Compound, Space group, Theory, Mean distance between the silver site and the 6 closest atoms [Å]
NaAgO₄, P2/m, GGA-PBEsol, 2.239
AgCu₃Ru₂S₆, C2/m, GGA-PBE, 2.725
Ag₂CeYSe₄, C2/m, GGA-PBEsol, 2.853